We ran r²SCAN shifted to the HSE06 gap on Sr8Cr3N8 (C2/m, #12) and found that its refractive index n at 30° from [100] (λ = 589 nm) is 2.33, its refractive index n along [010] at λ = 589 nm is 2.60 and its refractive index (589 nm, 13° from c) is 2.84.
When KGdF4 (Pnma, #62) is calculated with r²SCAN shifted to the HSE06 gap, the refractive index na at 589 nm is 1.49, the refractive index n along [010] at λ = 589 nm is 1.50 and the RI at 589 nm (along c) is 1.50.
When C13H9FN2O4 (P2_1, #4) is calculated with r²SCAN+rVV10 shifted to the HSE06 gap, the refractive index n along [010] at λ = 589 nm is 1.72, the refractive index n at 39° from [100] (λ = 589 nm) is 1.73 and the refractive index (589 nm, 28° from c) is 1.86.
We ran r²SCAN+rVV10 shifted to the HSE06 gap on Ba2InSbS5 (Cmc2_1, #36) and found that its refractive index na at 589 nm is 2.99, its refractive index n along [010] at λ = 589 nm is 2.69 and its RI at 589 nm (along c) is 2.86.
When KRhIO6 (P312, #149) is calculated with r²SCAN shifted to the HSE06 gap, the no(589 nm) is 2.75 and the RI at 589 nm (along c) is 1.92.
When RbErTe4 (P4/nbm, #125) is calculated with r²SCAN+rVV10 shifted to the HSE06 gap, the no(589 nm) is 4.86 and the RI at 589 nm (along c) is 2.58.
We ran r²SCAN+rVV10 shifted to the HSE06 gap on C14H18CoN12O8 (P-1, #2) and found that its refractive index n at 27° from [100] (λ = 589 nm) is 1.50, its refractive index (589 nm, 19° from c) is 1.77 and its index of refraction at 25° to the b-axis for a wavelength of 589 nm is 1.89.
When SrCrSeO6 (C2, #5) is calculated with r²SCAN shifted to the HSE06 gap, the refractive index (589 nm, 16° from c) is 1.90, the index of refraction at 16° to the b-axis for a wavelength of 589 nm is 2.08 and the refractive index n at 24° from [100] (λ = 589 nm) is 2.15.
When MgCoO3 (Pnma, #62) is calculated with r²SCAN+U shifted to the HSE06 gap, the refractive index na at 589 nm is 3.92, the refractive index n along [010] at λ = 589 nm is 4.33 and the RI at 589 nm (along c) is 4.47.
When Tl3USb3S8 (R-3m, #166) is calculated with r²SCAN+rVV10 shifted to the HSE06 gap, the no(589 nm) is 4.16 and the RI at 589 nm (along c) is 4.10.
We ran r²SCAN+rVV10 shifted to the HSE06 gap on SrIn2SnCl6 (R3, #146) and found that its no(589 nm) is 2.14 and its RI at 589 nm (along c) is 2.26.
When CdI2 (phase not stated) is measured, the refractive index is 2.7 (at 600 nm). We ran r²SCAN+rVV10 shifted to the HSE06 gap on cadmium iodide (CdI2) (R-3m, #166) and found that its no(589 nm) is 2.35 and its RI at 589 nm (along c) is 2.32.
When RbCaCrCl6 (P-31c, #163) is calculated with r²SCAN+U+rVV10 shifted to the HSE06 gap, the no(589 nm) is 1.71 and the RI at 589 nm (along c) is 1.69.
We ran r²SCAN shifted to the HSE06 gap on EuZrF7 (P2_1, #4) and found that its refractive index n at 11° from [100] (λ = 589 nm) is 1.43, its refractive index n along [010] at λ = 589 nm is 1.44 and its refractive index (589 nm, 24° from c) is 1.45.
Experiment gives Al2Si2O7 (high-pressure phase) a refractive index of 1.757 (at 589 nm, mean index, synthesised above about 100 kbar, possible OH content). When Al2Si2O7 (C2/m, #12) is calculated with r²SCAN shifted to the HSE06 gap, the refractive index (589 nm, 30° from c) is 1.66, the refractive index n along [010] at λ = 589 nm is 1.66 and the refractive index n at 16° from [100] (λ = 589 nm) is 1.70.
When K2HgSnTe2Se2 (Fmm2, #42) is calculated with r²SCAN+rVV10 shifted to the HSE06 gap, the refractive index na at 589 nm is 3.17, the refractive index n along [010] at λ = 589 nm is 2.69 and the RI at 589 nm (along c) is 3.49.